Calculated properties

H3O⁺-assisted cleavage of the Si–N bond of Si(OH)3-N(SiH3)2 (a Si3N4 model cluster) by H3PO4 in water, 3 further explicit waters, etchant at 1 mol/L, its parts already together, associative path by B3LYP-D4/C-PCM (remark: this method missed its lab check; ωB97M-V's Si-N barriers are far below those from measured etch rates) → free energy difference at 25 °C between the two points that fix the ωB97M-V barrier (upper minus lower) 46.7 kJ mol⁻¹
aqueous cleavage of the Ge-Ge bond of Ge(GeH3)(OH)2-GeH3 (a cluster model of germanium) by HF with acetic acid, 3 further explicit waters, etchant at 1 mol/L, its parts already together, associative path by B3LYP-D4/C-PCM (remark: this method missed its lab check; ωB97M-V's barriers for Ge and SiGe are far above those from measured etch rates) → free energy difference at 25 °C between the two points that fix the ωB97M-V barrier (upper minus lower) 135.3 kJ mol⁻¹
aqueous cleavage of the Si-O bond of Si(OSiH3)2(OH)-OSiH3 (a cluster model of SiO2) by water (helped by NH4⁺), 3 further explicit waters, etchant at 1 mol/L, associative path by B3LYP-D4/C-PCM (remark: this method missed its lab check) → free energy difference at 25 °C between the two points that fix the ωB97M-V barrier (upper minus lower) 96.4 kJ mol⁻¹
aqueous cleavage of the Si-O bond of Si(OH)3-OSO2OH (a cluster model of SiO2 in sulfuric acid) by H3PO4, 3 further explicit waters, etchant at 1 mol/L, associative path by B3LYP-D4/C-PCM (remark: this method missed its lab check) → free energy difference at 25 °C between the two points that fix the ωB97M-V barrier (upper minus lower) 49.4 kJ mol⁻¹
breaking of the Si-N bond in a cluster model of SiCN, Si(CH3)3-NHSiH3, by HF with H3O⁺ participation in the aqueous phase, 3 further explicit waters, etchant at 1 mol/L, its parts already together, direct path with no adduct by B3LYP-D4/C-PCM (remark: this method missed its lab check; ωB97M-V's Si-N barriers are far below those from measured etch rates) → free energy difference at 25 °C between the two points that fix the ωB97M-V barrier (upper minus lower) 42.9 kJ mol⁻¹
the aqueous cleavage of the Ge-Ge bond of Ge(GeH3)2F-GeH3 (a cluster model of germanium) by water, 3 further explicit waters, in pure water, direct path with no adduct by B3LYP-D4/C-PCM (remark: this method missed its lab check; a lower path may exist; ωB97M-V's barriers for Ge and SiGe are far above those from measured etch rates) → free energy difference at 25 °C between the two points that fix the ωB97M-V barrier (upper minus lower) 158.6 kJ mol⁻¹
aqueous cleavage of the Si-O bond of Si(CH3)3-OSi(OH)3 (a cluster model of a silylated oxide or low-k film) by HF with acetic acid, 3 further explicit waters, etchant at 1 mol/L, its parts already together, associative path by B3LYP-D4/C-PCM (remark: this method missed its lab check) → free energy difference at 25 °C between the two points that fix the ωB97M-V barrier (upper minus lower) 98.9 kJ mol⁻¹
aqueous cleavage of the Si-Ge bond of Si(OSiH3)(GeH3)2-GeH3 (a cluster model of SiGe under its native oxide) by HF, 3 further explicit waters, etchant at 1 mol/L, associative path by B3LYP-D4/C-PCM (remark: this method missed its lab check; ωB97M-V's barriers for Ge and SiGe are far above those from measured etch rates) → free energy difference at 25 °C between the two points that fix the ωB97M-V barrier (upper minus lower) 100.8 kJ mol⁻¹
aqueous Al(OH)2(H2O)-OAl(OH)2(H2O) + H3PO4 reaction (Al–O cleavage, Al2O3 cluster model), 3 further explicit waters, etchant at 1 mol/L, a path on which the metal first binds the new group by B3LYP-D4/C-PCM (remark: this method missed its lab check; the metal has fewer neighbors than in many solids, so may react far more easily than its film; the metal may hold too few waters; ωB97M-V's barriers on metals are below measured ones; forms with a further bridge, which can be much lower, were left out) → free energy difference at 25 °C between the two points that fix the ωB97M-V barrier (upper minus lower) 47.3 kJ mol⁻¹
aqueous cleavage of the Si-O bond of Si(OH)3-OAs(OH)2 (a cluster model of arsenic-doped oxide) by HF with H3O⁺, 3 further explicit waters, etchant at 1 mol/L, its parts already together, associative path by B3LYP-D4/C-PCM (remark: this method missed its lab check) → free energy difference at 25 °C between the two points that fix the ωB97M-V barrier (upper minus lower) 43.5 kJ mol⁻¹
HF-assisted Si(NH2)2F-NHSiH3 + H2O reaction (aqueous Si–N cleavage, silicon nitride cluster model), 3 further explicit waters, etchant at 1 mol/L, associative path by B3LYP-D4/C-PCM (remark: this method missed its lab check; ωB97M-V's Si-N barriers are far below those from measured etch rates) → free energy difference at 25 °C between the two points that fix the ωB97M-V barrier (upper minus lower) 30.8 kJ mol⁻¹
aqueous cleavage of the Si-Si bond of Si(SiH3)(CH3)(OH)-SiH3 (a cluster model of silicon with carbon) by HF2⁻, 3 further explicit waters, etchant at 1 mol/L, associative path by B3LYP-D4/C-PCM (remark: this method missed its lab check) → free energy difference at 25 °C between the two points that fix the ωB97M-V barrier (upper minus lower) 91.1 kJ mol⁻¹